Calculated properties

When Mo3B4 [Immm] is calculated with HSE06, the lowest optical phonon frequency at Γ (imaginary shown as negative) is 14.73 cm^-1.